Formula & Symmetry & System & Theory & Remark & Result \\
\hline
a-SiO$_2$ (4.1 OH/nm²) & - & Si3H8 adsorbed, 1.45 nm² cell & transition-state theory on rev-vdW-DF2//r2SCAN+rVV10 & not checked against measurements; one patch of a glass that a learned potential made; the slab has a lower form & Arrhenius desorption activation energy of the intact molecule at 250 °C 0.52 eV; decadic logarithm of the molecular desorption rate constant in s⁻¹ at 150 °C 10.9; decadic logarithm of the molecular desorption rate constant in s⁻¹ at 250 °C 12.1; decadic logarithm of the molecular desorption rate constant in s⁻¹ at 350 °C 12.9 \\
reaction CH3C(CH2)CH2* → tmm* + H* on Ru/Si-terminated CsCl-type RuSi(110) & - & tmm: trimethylenemethane & harmonic transition-state theory on r2SCAN+rVV10//rev-vdW-DF2 & the same calculation in rev-vdW-DF2 missed its lab check on barriers & log10 of the forward rate coefficient in s⁻¹ at 200 °C 1.4; log10 of the forward rate coefficient in s⁻¹ at 300 °C 3.3; log10 of the forward rate coefficient in s⁻¹ at 400 °C 4.7; log10 of the reverse rate constant in s⁻¹ at 300 °C, per site at unit coverages 6.8 \\
ZnGaInO$_4$ & P2/m & nearest-neighbor $\mathrm{F_{i}}$–$\mathrm{F_{O}}$ pair, with its cations ordered, in its lowest form at each charge & HSEsol & its two charges lie on unlike sites or axes; not checked against measurements & (+/0) thermodynamic transition level above the valence band edge 0.41 eV; pressure coefficient of the (+1/0) charge transition level with respect to the valence band edge -13 meV/GPa; pressure derivative of the (+1/0) level depth below the conduction-band minimum 36 meV/GPa \\
a-Al$_2$O$_3$ (7.2 OH/nm²) & - & reaction O-H* + B2H6 → O-B2H5* + H2, 1.11 nm² cell & HSE06-D3(BJ)//r2SCAN+rVV10 & r2SCAN+rVV10 missed its lab check on barriers; a higher saddle may lie on the way; one patch of a glass that a learned potential made; other bonds change too; the slab has a lower form & TS energy relative to separated reactants 0.34 eV \\
a free-standing (001) film of 2 cation layers cut from monoclinic (P21/c) ZrO2 & - & in-plane lattice relaxed, with areas as cut, bare & r2SCAN+rVV10 & not checked against measurements; the film left that phase as it relaxed, and what it became depends on the search & average cation Bader charge in cation layer 1 from the surface (averaged over both surfaces) 2.61 e \\
gas-phase dissociation Ir(MeCp)(chd) → Ir(MeCp) + chd & - & chd: 1,3-cyclohexadiene & PBE0-D3(BJ)//ωB97X-D3(BJ) & not checked against measurements & bond dissociation energy at 0 K 4.95 eV \\
amorphous Ta2O5 with 4.7 OH per nm² & - & reaction Ru(tmm)(CO)3 → Ru(tmm)(CO)2* + CO (Ru(tmm)(CO)3 = tricarbonyl(trimethylenemethane)ruthenium), 1.27 nm² cell, gas at 10 Pa & transition-state theory on HSE06-D3(BJ)//r2SCAN+rVV10 & r2SCAN+rVV10 missed its lab check on sticking probabilities; one patch of a glass that a learned potential made; the slab has a lower form & Arrhenius activation energy of the reaction from the adsorbed state at 250 °C 1.74 eV; log10 k$_{fwd}$ (k$_{fwd}$ in s⁻¹, adsorbed reactant) at 250 °C -4.0; log10 of the back-reaction rate constant in s⁻¹ at 250 °C 6.8; log10 of the reaction probability per impingement at T = 250 °C -11.8 \\
gas-phase electron-impact dissociative ionization PCl$_3$ + e⁻ → Cl⁺ + PCl$_2$ + 2e⁻ & - & - & ωB97M-V//ωB97X-D3(BJ) & not checked against measurements & thermochemical threshold at 0 K 16.31 eV \\